DFT-HSE06 run on ordered Ta0.5Nb1.5Se1.5S1.5 in Pm, no. 6 finished: formation energy = -1.09 eV per atom
HSEsol run on intermetallic Ta2Co in I4/mcm, no. 140, Sb_Ta defect, substituted fraction x = 1/16 finished: density of states within about 0.4 eV of the Fermi level = 0.625 states/eV per atom